Task: estimate the HISS result for the (111) face of RhMn3 in #221 (d_slab = 4.1 Å) (remark: doubtful: it includes the strain energy of another functional's geometry).
Answer: γ_surf 2.94 J m⁻²

Task: estimate the r2SCAN meta-GGA result for the (100) face of SnPd7Ge2 in #139 (d_slab = 4.0 Å).
Answer: γ_surf 1.33 J m⁻²

Task: estimate the DFT (PBEsol) result for the (001) face of ThNa2K2O4 in #12 (d_slab = 7.1 Å).
Answer: γ_surf 0.30 J m⁻²

Q: What does HSE12 give for the (100) face of MnSrGe in #129 (d_slab = 9.9 Å) (remark: doubtful: it includes the strain energy of another functional's geometry)?
A: The γ_surf is 1.16 J m⁻².

Q: What does HSE06 hybrid DFT give for the (110) face of AlLiTe2 in #122 (d_slab = 20.2 Å)?
A: The γ_surf is 0.37 J m⁻².

Task: estimate the r2SCAN+SOC result for the (100) face of NiTaSi in #62 (d_slab = 12.3 Å).
Answer: γ_surf 3.13 J m⁻²

Q: What does HSE06 hybrid DFT give for the (110) face of Ga4Ba3Si2 in #12 (d_slab = 12.1 Å) (remark: doubtful: it includes the strain energy of another functional's geometry)?
A: The γ_surf is 0.83 J m⁻².

Task: estimate the HSE03 result for the (110) face of AuSrAs in #109 (d_slab = 4.6 Å) (remark: doubtful: it includes the strain energy of another functional's geometry).
Answer: γ_surf 0.61 J m⁻²